First-principles data

| Crystal | Case | Method | Remark | Result |
|---|---|---|---|---|
| the gas-phase reaction TeEt2 + HF → TeEtF + C2H6 | - | transition-state theory on ωB97M-V//PBE0-D3(BJ) | not checked against measurements; the barrier from the reactants' complex may be much higher | log10 of the rate per molecule in s⁻¹ under 100 Pa of the co-reactant (200 °C) -20.2; log10 of the rate per molecule in s⁻¹ under 100 Pa of the co-reactant (300 °C) -16.1; log10 of the rate per molecule in s⁻¹ under 100 Pa of the co-reactant (400 °C) -13.2 |
| N_O in a-In2O3 | at an O site originally bonded to In at 2.04 Å, In at 2.05 Å, In at 2.10 Å | HSE | a learned potential made the glass; not checked against measurements, and a related check on crystals missed; the RPA puts such levels lower in energy; one site in one model; may include the glass's own relaxation | transition level below conduction band (+1/-1) 0.08 eV |
| bcc-Mo(110)/rs-TaN(111)/bcc-Mo(110) with an Ta-terminated, 3-atomic-layer TaN film | listed from the bottom up, matched at 6:5:6 surface cells, strained by up to 0.9%, each crystal's close-packed rows turned from the last one's by 19° then 19° | GGA-PBEsol | the same calculation in r2SCAN missed its lab check; an idealized interface | work of adhesion (between the TaN and the upper Mo) 5.36 J/m² |
| clean Cu(111) surface | reaction HfCp(NMe2)3 → Hf(C5H5)(NMe2)2* + NMe2* (HfCp(NMe2)3 = (cyclopentadienyl)tris(dimethylamido)hafnium) at a full inhibitor layer of pyrrole (bound by pyrrole → C4H4N* + ½ H2; 4.0 per nm²), 1.48 nm² cell | r²SCAN+rVV10 | not checked against measurements; a product has no bond to the surface, and might desorb; the inhibitors move aside, over an unknown barrier | reaction energy (from the separated reactants to the adsorbed products) -0.72 eV |
| benzene adsorbed on Ru(0001), with a full layer of H in fcc hollows | coverage 0.99 per nm², intact | r²SCAN+rVV10 | - | deformation energy of the surface 0.00 eV; deformation energy of the adsorbate 0.00 eV; interaction energy of the deformed adsorbate and surface -0.57 eV; nonlocal dispersion term of the adsorption energy -0.42 eV |
| clean (110) surface of GaAs | surface Ga atom (bonded to 3 As, and to Cl of the adsorbate; 0.3 Å below the adsorbate-free surface's top heavy atom) beside the adsorbed product of the step MoO2Cl2 → MoO2Cl* + Cl*, coverage 0.74 per nm² | HSE06 ΔSCF on r²SCAN+rVV10 geometries | its lab check passed, but had no case like this; the product may have lower forms | core-level Ga 2p3/2 binding-energy shift (relative to the substrate's own line) 0.27 eV |
| reaction of Si(NH2)2(NHSiH3)2 with H2O in water to give SiH3(NH2) and Si(OH)(NH2)2(NHSiH3) | undissociated molecules at 1 mol/L in pure water, no explicit solvent | PBE0-D3(BJ)/SMD//B3LYP-D4 | checked against only a few measurements | Gibbs energy of reaction at 25 °C -34.8 kJ/mol |
| silicon–chlorine bond hydrolysis in SiCl(OH)2-Cl by liquid water | 3 further explicit waters, in pure water, associative path | DLPNO-CCSD(T)/CBS//B3LYP-D4 plus ωB97M-V/SMD solvation | this method missed its lab check; the change with temperature is unreliable | log10 of the Eyring rate per bond in s⁻¹ (80 °C, in pure water) 5.9; log10 of the Eyring rate per bond in s⁻¹ (160 °C, in pure water) 5.7 |